| Compound | Space group | System | Method | Calculated band gap [eV] |
|---|---|---|---|---|
| Ge5S2Te3 | Cm | (010) surface, 8.0 Å film | PBE | 0.78 |
| orthorhombic Co2Mo2TiSi3 | Cmcm | - | r2SCAN | 0.00 |
| monoclinic Cu3Ni2(100) slab | C2/m | 10.8 Å film | LDA | 0.00 |
| monoclinic PtPdCl4 | Pc | - | HSE06@PBE | 2.24 |